With MEAM (force field), we obtain for Co<sub>4</sub>NiAl<sub>5</sub> [P4/mmm, no. 123] a volume of 11.8 Å³/atom.
Calculations on Se substituting for O (site 1 of 2) in SiO2 [Ibam] (1 in 36) with HSEsol (remark: doubtful: the cell isn't fully relaxed) yield a theoretical widest gap near the Fermi level of 5.638 eV and a theoretical gap between filled and empty levels of 5.638 eV. Experiment gives undoped SiO2 (amorphous, fused silica) a band gap of 8.9 eV.
Calculations on an As<sub>N</sub> center (site 2 of 2) in Nb<sub>6</sub>CN<sub>2</sub> [P312, no. 149] (1/6 substitution) with DFT (r2SCAN) yield a lattice constant a of 5.444 Å, a lattice constant c of 5.032 Å, a mean distance from the doped site to its 6 nearest neighbours of 2.421 Å and a change in volume per atom of 5.404 %.
With DFT-LDA, we obtain for a Hg<sub>Sb</sub> center in rhombohedral antimony tritelluride [R-3m, no. 166] (1/14 substitution) (remark: doubtful: it includes the strain energy of another functional's geometry) a substitution energy of 0.39 eV.